Simulation summary

bare Al(111) substrate, ordered monolayer of the phosphonic acid C6H7O3P (R-PO(OH)2 → RPO3* + H2, R = phenyl), packing density 4.15 molecules/nm², 2 per supercell by r²SCAN+rVV10 on rev-vdW-DF2 geometries (remark: this kind of calculation missed its lab check; such changes were mostly too negative; a thicker slab binds a little more weakly) => change in work function on coating -1.37 eV
clean AlN(10-10), ordered monolayer of the phosphonic acid C4H11O3P (R-PO(OH)2 → RPO3H* + H*, R = butyl, H* on a surface anion), packing density 2.59 molecules/nm², 2 per supercell by optB88-vdW on rev-vdW-DF2 geometries (remark: this kind of calculation missed its lab check; such changes were mostly too negative; protons moved, so the layer isn't quite the equation's product) => change in work function on coating (the step in the vacuum level, with no band bending) 0.96 eV
clean RuAl(110), ordered monolayer of the carboxylic acid C12H24O3 (R-COOH → RCOO* + ½ H2, R = 11-hydroxyundecyl), packing density 5.32 molecules/nm², 2 per supercell by rev-vdW-DF2 (remark: this kind of calculation missed its lab check; r2SCAN+rVV10's magnetism here may be an artefact; such changes were mostly too negative) => change in work function on coating -0.79 eV
clean TiN(100), ordered monolayer of the sulfonic acid C18H38O3S (R-SO3H → RSO3* + ½ H2, R = octadecyl), packing density 3.2 molecules/nm², 2 per supercell by optB88-vdW on rev-vdW-DF2 geometries (remark: this kind of calculation missed its lab check; such changes were mostly too negative; noisy by about 0.05 eV) => change in work function on coating 0.56 eV
bare Pd(111), ordered monolayer of the thiol C10H5F17S (R-SH → RS* + ½ H2, R = 1H,1H,2H,2H-perfluorodecyl), 2.54 molecules per nm², 1 per cell by r²SCAN+rVV10 on rev-vdW-DF2 geometries (remark: this kind of calculation missed its lab check; r2SCAN+rVV10's magnetism here may be an artefact; such changes were mostly too negative) => change in work function on coating -0.24 eV
bare Ta(110) substrate, ordered monolayer of the phosphonic acid C10H6F17O3P (R-PO(OH)2 → RPO3* + H2, R = 1H,1H,2H,2H-perfluorodecyl), packing density 2.61 molecules/nm², 1 per supercell by BEEF-vdW on rev-vdW-DF2 geometries (remark: this kind of calculation missed its lab check; such changes were mostly too negative) => change in work function on coating -1.31 eV
bare SnO2(110) in the rutile structure, ordered monolayer of the sulfonic acid C12H26O3S (R-SO3H → RSO3* + H*, R = dodecyl, H* on a surface anion), packing density 2.33 molecules/nm², 1 per supercell by rev-vdW-DF2 (remark: this kind of calculation missed its lab check; sensitive to the slab's thickness; such changes were mostly too negative) => change in work function on coating (the step in the vacuum level, with no band bending) -1.22 eV
bare Au(111) substrate, ordered monolayer of the phosphonic acid C11H26NO3P (R-PO(OH)2 → RPO3H* + ½ H2, R = 11-aminoundecyl), packing density 3.43 molecules/nm², 1 per supercell by r²SCAN+rVV10 on rev-vdW-DF2 geometries (remark: this kind of calculation missed its lab check; such changes were mostly too negative; without the herringbone reconstruction) => change in work function on coating -1.05 eV
bare TiO2(110) in the rutile structure, ordered monolayer of the carboxylic acid C3H6O2 (R-COOH → RCOO* + H*, R = ethyl, H* on a surface anion), packing density 3.49 molecules/nm², 2 per supercell by rev-vdW-DF2 (remark: this kind of calculation missed its lab check; sensitive to the slab's thickness; such changes were mostly too negative; protons moved, so the layer isn't quite the equation's product) => change in work function on coating (the step in the vacuum level, with no band bending) -1.89 eV
hydroxylated monoclinic HfO2 (-111) carrying terminal OH at 2.3 nm⁻² and bridging OH at 2.3 nm⁻², ordered monolayer of the aminosilane C12H29NSi (O-H* + R-SiMe2(NMe2) → O-SiMe2R* + HNMe2, R = octyl), packing density 2.29 molecules/nm², 1 per supercell by optB88-vdW on rev-vdW-DF2 geometries (remark: this kind of calculation missed its lab check; such changes were mostly too negative) => change in work function on coating (the step in the vacuum level, with no band bending) -0.36 eV
bare Pt(111), ordered monolayer of the carboxylic acid C7HF5O2 (R-COOH → RCOO* + ½ H2, R = pentafluorophenyl), 4.28 molecules per nm², 2 per cell by rev-vdW-DF2 (remark: this kind of calculation missed its lab check; such changes were mostly too negative) => change in work function on coating -0.37 eV
bare Co(0001) substrate, ordered monolayer of the phosphonic acid C12H11O3P (R-PO(OH)2 → RPO3H* + ½ H2, R = biphenyl-4-yl), packing density 3.81 molecules/nm², 2 per supercell by rev-vdW-DF2 (remark: this kind of calculation missed its lab check; such changes were mostly too negative) => change in work function on coating -2.36 eV
clean ZrN(100), ordered monolayer of the carboxylic acid C7H6O2 (R-COOH → RCOO* + ½ H2, R = phenyl), packing density 3.82 molecules/nm², 2 per supercell by optB88-vdW on rev-vdW-DF2 geometries (remark: this kind of calculation missed its lab check; such changes were mostly too negative; noisy by about 0.05 eV) => change in work function on coating -0.01 eV
bare Ag(111) substrate, ordered monolayer of the phosphonic acid C12H24F3O3P (R-PO(OH)2 → RPO3H* + ½ H2, R = 12,12,12-trifluorododecyl), packing density 3.47 molecules/nm², 1 per supercell by r²SCAN+rVV10 on rev-vdW-DF2 geometries (remark: this kind of calculation missed its lab check; such changes were mostly too negative) => change in work function on coating 0.72 eV
bare Ni(111), ordered monolayer of the phosphonic acid C12H27O3P (R-PO(OH)2 → RPO3* + H2, R = dodecyl), 4.81 molecules per nm², 1 per cell by r²SCAN+rVV10 on rev-vdW-DF2 geometries (remark: this kind of calculation missed its lab check; such changes were mostly too negative) => change in work function on coating -0.96 eV
bare Ir(111) substrate, ordered monolayer of the thiol C12H10S (R-SH → RS* + ½ H2, R = biphenyl-4-yl), packing density 4.49 molecules/nm², 2 per supercell by optB88-vdW on rev-vdW-DF2 geometries (remark: this kind of calculation missed its lab check; such changes were mostly too negative; noisy by about 0.05 eV) => change in work function on coating -2.13 eV
bare W(110) substrate, ordered monolayer of the sulfonic acid C18H38O3S (R-SO3H → RSO3* + ½ H2, R = octadecyl), packing density 4.04 molecules/nm², 2 per supercell by r²SCAN+rVV10 on rev-vdW-DF2 geometries (remark: this kind of calculation missed its lab check; such changes were mostly too negative; its size may be too small, as electrons may leak into the layer) => change in work function on coating -3.46 eV
bare tetragonal SrTiO3(001), SrO-ended, ordered monolayer of C6H6O (R-OH → RO* + H*, R = phenyl, H* on a surface anion), packing density 3.3 molecules/nm², 1 per supercell by rev-vdW-DF2 (remark: this kind of calculation missed its lab check; such changes were mostly too negative) => change in work function on coating (the step in the vacuum level, with no band bending) 2.12 eV
bare Ru(0001) substrate, ordered monolayer of the carboxylic acid C12H25NO2 (R-COOH → RCOO* + ½ H2, R = 11-aminoundecyl), packing density 5.29 molecules/nm², 1 per supercell by r²SCAN+rVV10 on rev-vdW-DF2 geometries (remark: this kind of calculation missed its lab check; such changes were mostly too negative) => change in work function on coating -2.27 eV
bare MgO(100), ordered monolayer of the sulfonic acid C6H6O3S (R-SO3H → RSO3* + H*, R = phenyl, H* on a surface anion), 4.55 molecules per nm², 2 per cell by BEEF-vdW on rev-vdW-DF2 geometries (remark: this kind of calculation missed its lab check; such changes were mostly too negative) => change in work function on coating (the step in the vacuum level, with no band bending) 0.24 eV
bare Cu(110), ordered monolayer of the carboxylic acid C13H26O2 (R-COOH → RCOO* + ½ H2, R = dodecyl), 5.58 molecules per nm², 1 per cell by optB88-vdW on rev-vdW-DF2 geometries (remark: this kind of calculation missed its lab check; such changes were mostly too negative; noisy by about 0.05 eV; a thicker slab binds a little more weakly) => change in work function on coating -0.08 eV
clean RuO2(110), ordered monolayer of the thiol C8H18S (R-SH → RS* + H*, R = octyl, H* on a surface anion), packing density 2.55 molecules/nm², 1 per supercell by r²SCAN+rVV10 on rev-vdW-DF2 geometries (remark: this kind of calculation missed its lab check; r2SCAN+rVV10's magnetism here may be an artefact; such changes were mostly too negative; without spin, though the layer may be magnetic) => change in work function on coating -0.77 eV
clean NiAl(110), ordered monolayer of the amine C10H6F17N (R-NH2 → RNH2*, R = 1H,1H,2H,2H-perfluorodecyl), packing density 2.47 molecules/nm², 2 per supercell by rev-vdW-DF2 (remark: this kind of calculation missed its lab check; such changes were mostly too negative) => change in work function on coating -1.14 eV
H-terminated (111) face of diamond, one H on every top C atom, ordered monolayer of the alkyne C6H10 (C-H* + R-C≡CH → C-CH=CHR*, R = butyl), packing density 5.21 molecules/nm², 2 per supercell by rev-vdW-DF2 (remark: this kind of calculation missed its lab check; such changes were mostly too negative) => change in work function on coating (the step in the vacuum level, with no band bending) -0.46 eV